crystal  symmetry  system  theory  remark  result
dissociative electron attachment to gas-phase SiHI yielding H⁻ and SiI  -  -  CCSD(T)//ωB97X-D3(BJ)  not checked against measurements  thermodynamic threshold (T = 0 K) 2.32 eV
clean TiN(100) slab  -  S atom (bonded to H and C, and to Ti of the surface) of intact adsorbed BuSH, adsorbed at an areal density of 0.86/nm²  RPBE ΔSCF on r²SCAN+rVV10 geometries  not checked against measurements  core-level S 2p3/2 binding-energy shift (relative to S bonded to H and C in gaseous BuSH, after adding the adsorbate-free surface's work function) -2.11 eV
amorphous mixed oxide of indium, gallium and zinc in the atomic proportions 2:1:3  -  Zn atom (bonded to 4 O; 3.29 Å from the defect) at interstitial H (charge -1; as H on metal; nearest metals In at 1.8 Å, In at 2.5 Å, In at 2.9 Å, In at 3.2 Å and Zn at 3.3 Å)  LAK on r²SCAN geometries  such values missed their lab check; a learned potential made the glass; usually not the lowest form at this charge  C_Q (e²qQ/h) of ⁶⁷Zn -9.1 MHz
the gas-phase dissociative electron attachment e⁻ + CF3O → CF3⁻ + O  -  parent molecule: trifluoromethoxy radical  CCSD(T)//ωB97X-D3(BJ)  not checked against measurements  thermodynamic threshold (T = 0 K) 2.38 eV
unsupported 16-cation-layer HfO2 (-101) slab cleaved from the monoclinic P21/c phase  -  no adsorbates  r²SCAN+rVV10  not checked against measurements; the k-mesh can miss a band edge  χ (bulk CBM, two-surface average) 2.43 eV
solid W(C4H6)3 (C4H6 has SMILES C=CC=C)  -  molecular crystal, space group P63/m, 2 formula units per primitive cell, hypothetical packing copied from the Mo analogue, an ordered model of a disordered crystal  r²SCAN-D4//rev-vdW-DF2  the same calculation in rev-vdW-DF2 missed its lab check on differences between like compounds; melting and decomposition are ignored; this method overstates metal-organics' vapor pressures, on average over tenfold  common logarithm of the equilibrium vapor pressure in Pa at 25 °C 0.2; common logarithm of the equilibrium vapor pressure in Pa at 75 °C 2.3; common logarithm of the equilibrium vapor pressure in Pa at 125 °C 3.8; common logarithm of the equilibrium vapor pressure in Pa at 175 °C 4.9; subl. temp. (VP = 1 mmHg) 344 K
short-circuited thin-film capacitor of (001)-oriented P4mm PbTiO3 contacted by the RuO2 planes of two SrRuO3(001) electrodes  -  tFE = 9 cation layers, PbO-terminated, cubic perovskite SrRuO3 strained to the FE lattice, sharp interfaces, single domain  TASK on r²SCAN+rVV10 geometries  the same calculation in r2SCAN+rVV10 missed its lab check; the film is so thin that its interfaces distort its middle; includes any change in the interface's bonding  change in electron barrier height on polarisation reversal (pointing away from the electrode minus towards it) 0.67 eV
orthorhombic antipolar ZrO2 (space group No. 61, Pbca) containing cerium on 6.25% of its cation sites  -  Zr30Ce2O64 SQS supercell, one configuration, matched to the polar phase's (111) plane at +2% biaxial strain, own lowest-energy orientation  r2SCAN  not checked against measurements  film energy relative to the polar orthorhombic phase (Pca2_1) film 2.5 meV per formula unit
orthorhombic Ni4Sc3Si4  Immm, #71  crystal structure from r²SCAN, cell edges a, b, c in order of increasing length  r²SCAN + Boltzmann transport with a constant mean free path  this method missed its lab check; the bands' parts of the mean Hall coefficient nearly cancel, so unequal scattering could change even its sign  Hall carrier concentration nH at 295 K (from the magnitude of the mean RH) 2.49 ×10²² cm⁻³; Hall mobility per nanometre of carrier mean free path (T = 295 K) 1.15 cm²/(V s)
amorphous mixed oxide of indium, gallium and zinc in the atomic proportions 1:1:2  -  O atom (bonded to 2 In and 2 Zn; 3.78 Å from the defect) at interstitial H (charge -1; as a hydroxyl; nearest metals Zn at 2.5 Å, Zn at 2.6 Å, Ga at 2.9 Å, In at 3.4 Å and Ga at 3.5 Å)  LAK on r²SCAN geometries  such values missed their lab check; a learned potential made the glass; metals trap two of the electrons, and in HSE06 such forms are almost never as stable as charge +1  C_Q (e²qQ/h) of ¹⁷O -1.39 MHz
fcc Ir(111) with an O coverage of 12.7 atoms/nm², randomly deposited and annealed  -  ensemble average over 2 supercells, each 102 Å² in surface area  LAK + Boltzmann transport  the same calculation in r2SCAN missed its lab check; some of the deposited atoms didn't stay  diffusivity of surface scattering, 1 - p (0 if perfectly specular) 0.910; Δρ·d per surface, thick-film limit 5.38 μΩ cm nm
L12 Al3Sc(111) / C11b MoSi2(110) junction  -  stack given from the bottom upwards, 4:7 matched surface cells, coherency strain up to 1.8%, azimuthal misorientation 10° between successive crystals' close-packed rows  LAK + Landauer transport  the same calculation in r2SCAN missed its lab check on sharp joins of pure metals; an idealized interface; sensitive to the cell, as the crystal has few channels  resistance-area product 10.1 fΩ m²; mean electron reflection coefficient for incidence from the bottom Al3Sc layer 88.2 %; averaged electron reflection probability from the overlying MoSi2 side 39.4 %; Landauer conductance per unit area 0.06331 ×10¹⁵ S/m²
gas-phase dissociative electron attachment e⁻ + AlMeF2 → AlMeF + F⁻  -  -  CCSD(T)//ωB97X-D3(BJ)  not checked against measurements  thermodynamic threshold (T = 0 K) 3.52 eV
an isolated pair of neutral B and Lu atoms  -  lowest electronic state found, relative to the separate atoms  scalar-relativistic r²SCAN  not checked against measurements  V(r = 0.45 Å) 761.1 eV; V(r = 0.5 Å) 552.4 eV; V(r = 0.6 Å) 309.3 eV; V(r = 0.7 Å) 181.8 eV; V(r = 0.8 Å) 108.1 eV; V(r = 0.9 Å) 64.26 eV
bare Ru(0001)  -  C atom (bonded to H, 2 C and Hf; one of 5 alike) of intact adsorbed HfCp2Me2, coverage 0.99 per nm²  RPBE ΔSCF on r²SCAN+rVV10 geometries  its lab check passed, but had no case like this; at best metastable, as a reacted form is lower; a charge-transfer final state, so the main line may lie higher  Fermi-referenced C 1s XPS binding energy calibrated to a single measured peak 285.18 eV
W-site Cr in free-standing 2H-WSe2 single layer  -  -  rev-vdW-DF2  its spin or shape changed in this method; a lower bound, as the guest's own compounds aren't counted; not checked against measurements  defect formation energy in the neutral charge state, W-rich limit, bulk bcc Cr as the Cr reservoir 0.35 eV; defect formation energy in the neutral charge state, Se-rich limit, bulk bcc Cr as the Cr reservoir -1.13 eV